DFT results

Calculations on the (100) face of Ta2Si (ditantalum silicide) in I4/mcm, #140 (9.2 Å film) with r2SCAN yield an E_vac − EF of 3.78 eV.

Calculations on Sn2Si5Ge7 in Imm2, #44 with optB86b-vdW yield a calculated energy of the lowest unoccupied state relative to the highest occupied state of 0.000 eV.